Task: estimate the rev-vdW-DF2 with spin-orbit coupling result for a 6-layer stack of WSe2 in AbA BcB AbA CaC BcB CaC stacking (sites lettered from the bottom, anions in capitals) (remark: not checked against measurements).
Answer: contribution of layer 5 from the bottom to the conduction band minimum 40 % and contribution of layer 6 from the bottom to the conduction band minimum 14 %

Q: What does rev-vdW-DF2 with spin-orbit coupling give for a 6-layer WS₂ stack with AbA CaC AbA BcB AbA BcB stacking (anion positions in capital letters, lowest atomic plane first) (remark: not checked against measurements)?
A: The contribution of layer 5 from the bottom to the conduction band minimum is 8 % and the contribution of layer 6 from the bottom to the conduction band minimum is 2 %.